Simulation summary

- free-standing (112) slab of tetragonal (P42/nmc) ZrO2 with 8 cation layers, 3.6 × 3.6 × 5.2 Å cell setting, surface peroxide formed by adding 3 O per face per 37 Å² cell: PBEsol on r2SCAN+rVV10 geometries (remark: not checked against measurements) γ_surf (mean of both faces, relative to the crystal and free O2 at 0 K) 1.83 J/m², relative energy (references: bulk monoclinic P21/c and free O2, 0 K) 606.4 meV per cation, ΔE_bulk of the parent phase relative to the m-phase (P21/c) 78.7 meV per cation, adsorption energy per O atom as peroxide, relative to the bare film and O2 (negative if favorable) 0.184 eV, absolute vacuum-level difference between the two surfaces 0.00 eV
- freestanding (100)-oriented HfO2 thin film 6 cation layers thick, cut from the ferroelectric orthorhombic Pca2_1 phase, polar axis [001], NH occupying surface O sites at a coverage of 1 per 25 Å² on each face: one-shot HSE06 on r2SCAN+rVV10 orbitals and geometries (remark: not checked against measurements) γ_surf (mean of both faces, relative to the crystal and free NH3 and H2O at 0 K) 2.15 J/m², excess energy over the bulk monoclinic (P21/c) polymorph and free NH3 and H2O molecules at 0 K 638.2 meV per cation, ΔE_bulk of the parent phase relative to the m-phase (P21/c) 71.9 meV per cation, energy of reaction of the bare film with NH3 to release H2O, per O replaced by NH (exothermic if negative) 0.984 eV
- freestanding (001)-oriented Hf0.5Zr0.5O2 thin film 2 cation layers thick, cut from the ferroelectric orthorhombic Pca2_1 phase, P ∥ c, alternating Hf/Zr planes, 2 H2O(ads) per face and 1 H⁺ moved (P+ face → P− face) per 26 Å²: HSE06 on r2SCAN+rVV10 geometries (remark: not checked against measurements) γ_surf (mean of both faces, relative to the crystal and free H2O at 0 K) -0.10 J/m², relative energy (references: bulk monoclinic P21/c and free H2O, 0 K) -15.3 meV per cation, ΔE_bulk of the parent phase relative to the m-phase (P21/c) 67.1 meV per cation